## Li₃PTeSe₃ (Cm), under biaxial strain of +1.5% in the (100) plane
DFT-HSE06 results
computed band gap: 2.48 eV